{"formula": "InGaZnO4 in a low-density amorphous state at 5.53 g/cm³", "case": "O atom (bonded to 2 Ga and 1 Zn; 3.73 Å from the defect) at interstitial H (charge -1; as a hydroxyl; nearest metals Ga at 2.2 Å, Zn at 2.4 Å, In at 2.7 Å, Ga at 2.8 Å and Zn at 2.9 Å)", "xc": "r2SCAN meta-GGA", "remark": "not checked against measurements; a learned potential made the glass; metals trap two of the electrons, and in HSE06 such forms are almost never as stable as charge +1; includes a lasting rearrangement of the glass; without the cell's charged background, about 0.2 eV higher per unit of positive charge; with the core hole its sign may differ", "O 1s binding energy shift in the initial-state approximation, relative to the O mean in the pristine film [eV]": 0.18, "O 1s binding energy shift without final-state effects, relative to the same atom in the absence of the defect [eV]": -0.17}